Crystal	System	Method	Remark	Result
dissociation of CH₃CCH* into CH₂CCH* and H* on Si-terminated hexagonal MoSi₂(101̄1)	-	rev-vdW-DF2	this method missed its lab check	activation barrier from the adsorbed reactant 0.61 eV; energy of the transition state relative to the gas-phase reactant -2.01 eV
the reaction Al(CH3)2Cl* → Al(CH3)2* + Cl* on Mo(111)	-	optB88-vdW//rev-vdW-DF2	the same calculation in rev-vdW-DF2 missed its lab check	activation barrier from the adsorbed reactant 0.28 eV; energy of the transition state relative to the gas-phase reactant -2.86 eV
the reaction OH* → H* + O* on Ru(10-15)	-	rev-vdW-DF2	this method missed its lab check	activation barrier from the adsorbed reactant 0.87 eV
the reaction SiClOH* → OH* + SiCl* on Si-terminated tetragonal WSi2(112)	-	rev-vdW-DF2	this method missed its lab check	activation barrier from the adsorbed reactant 0.40 eV
BC_ad → B_ad + C_ad on rhodium (111)	-	optB88-vdW//rev-vdW-DF2	the same calculation in rev-vdW-DF2 missed its lab check	activation barrier from the adsorbed reactant 0.84 eV
Ti(NH₂)F₃* → Ti(NH₂)F₂* + F* on N/Ti-terminated TiN(100)	-	r2SCAN+rVV10//rev-vdW-DF2	the same calculation in rev-vdW-DF2 missed its lab check	activation barrier from the adsorbed reactant 2.06 eV
NH₂* → NH* + H* on Al/Rh-terminated RhAl(110)	-	RPBE//rev-vdW-DF2	-	activation barrier from the adsorbed reactant 1.06 eV
fragmentation of adsorbed SiICH₂CHCH₂ into CH₂CHCH₂ and SiI adspecies on Si-terminated CoSi₂(111)	-	rev-vdW-DF2	this method missed its lab check	activation barrier from the adsorbed reactant 1.18 eV
transfer of N(CH₃)₂ from adsorbed Ta(N(CH₃)₂)(NH₃) onto the N-terminated ε-TaN(101̄1) surface to leave adsorbed Ta(NH₃)	-	RPBE//rev-vdW-DF2	-	activation barrier from the adsorbed reactant 0.91 eV
the reaction CH3NH2* → CH2NH2* + H* on Al-terminated θ-CuAl2(001)	-	RPBE//rev-vdW-DF2	-	activation barrier from the adsorbed reactant 1.69 eV; energy of the transition state relative to the gas-phase reactant 1.05 eV
reaction NbH3(Cp)* → NbH3* + (Cp)* on Si-terminated NbSi2(10-12)	-	rev-vdW-DF2	this method missed its lab check; the surface itself rearranges; only an estimate, as no saddle converged	activation barrier from the adsorbed reactant 3.03 eV
elementary step CH₂CHCH* → C₂H₂* + CH₂* on Si-terminated RhSi(011) in the MnP structure (b < a < c setting)	-	optB88-vdW//rev-vdW-DF2	the same calculation in rev-vdW-DF2 missed its lab check	activation barrier from the adsorbed reactant 1.75 eV
reaction AlH3(N(CH3)3)* → AlH3* + N(CH3)3* on Al/Ni-terminated NiAl(110) precovered with 1.2 acac per nm²	1.64 nm² cell, acac: acetylacetonate	RPBE//rev-vdW-DF2	only an estimate, as no saddle converged	activation barrier from the adsorbed reactant 0.49 eV; energy of the transition state relative to the gas-phase reactant -0.42 eV
reaction iPr-amd* → CH3CH(CH3)NCCH3* + CH3CH(CH3)N* on Ni/Si-terminated NiSi(111)	iPr-amd: N,N'-diisopropylacetamidinate	optB88-vdW//rev-vdW-DF2	the same calculation in rev-vdW-DF2 missed its lab check	activation barrier from the adsorbed reactant 0.48 eV
CH₃CCH* → CH₂CCH* + H* on Al/Sc-terminated Al₃Sc(111)	-	rev-vdW-DF2	this method missed its lab check	activation barrier from the adsorbed reactant 1.00 eV; energy of the transition state relative to the gas-phase reactant -1.22 eV
Ir(C₂H₄)F₅* → IrF₅* + C₂H₄* on Ir(111)	-	RPBE//rev-vdW-DF2	only an estimate, as no saddle converged	activation barrier from the adsorbed reactant 1.88 eV
the reaction SiH2SiH2* → 2 SiH2* on Ni-terminated δ-Ni2Si(100) (axes b < a < c)	-	RPBE//rev-vdW-DF2	-	activation barrier from the adsorbed reactant 0.58 eV
reaction CH3* → CH2* + H* on Al-terminated RuAl(100) precovered with 7.4 CH3 per nm²	A = 1.07 nm²	r2SCAN+rVV10//rev-vdW-DF2	the same calculation in rev-vdW-DF2 missed its lab check on clean surfaces' barriers; the layer rearranges into a higher form than its reference, and a lower one may exist	activation barrier from the adsorbed reactant 1.56 eV
cyclo[CCCH₂CH₂CHCHCHCH₂]* → cyclo[CCCH₂CHCHCHCHCH₂]* + H* on Al/Ir-terminated IrAl(110)	-	r2SCAN+rVV10//rev-vdW-DF2	the same calculation in rev-vdW-DF2 missed its lab check	activation barrier from the adsorbed reactant 0.82 eV
SiF₂* → SiF* + F* on C49 TiSi₂(021) (Si-terminated, a < c < b setting)	-	optB88-vdW//rev-vdW-DF2	the same calculation in rev-vdW-DF2 missed its lab check	activation barrier from the adsorbed reactant 0.84 eV; energy of the transition state relative to the gas-phase reactant -1.02 eV
bond scission in Mo(NH₂)(HF)F₅* to give Mo(NH₂)F₅* and HF* on a β-Mo₂N(001) slab terminated by Mo and N atoms	-	optB88-vdW//rev-vdW-DF2	the same calculation in rev-vdW-DF2 missed its lab check	activation barrier from the adsorbed reactant 0.14 eV
loss of one H atom from adsorbed BHF to the W(110) surface, leaving BF* and H*	-	rev-vdW-DF2	this method missed its lab check	activation barrier from the adsorbed reactant 0.11 eV
the reaction Al(N(CH3)2)3Br* → Al(N(CH3)2)2Br* + N(CH3)2* on Al-terminated Al3Ta(110)	-	RPBE//rev-vdW-DF2	the barrier may be too low, as DFT didn't follow the whole path	activation barrier from the adsorbed reactant 0.28 eV
reaction AlH(iPr-amd)* → Al(iPr-amd)* + H* on Co(0001)	iPr-amd: N,N'-diisopropylacetamidinate	r2SCAN+rVV10//rev-vdW-DF2	the same calculation in rev-vdW-DF2 missed its lab check	activation barrier from the adsorbed reactant 0.21 eV